DFT results

Crystal, Symmetry, Case, Method, Lattice constant a [Å], Lattice constant b [Å], Lattice constant c [Å], Mean distance from the doped site to its 2 nearest neighbours [Å], Change in volume per atom [%]
Ge3Si3C4, C2, "Sn substituting for Si (site 3 of 3), 1 in 15", r2SCAN, 4.636, 24.19, 3.279, 2.194, 1.066